When HfZrTiNi3PdAs4 [Pm] is calculated with r2SCAN, the atomic volume is 16.0 Å³ per atom.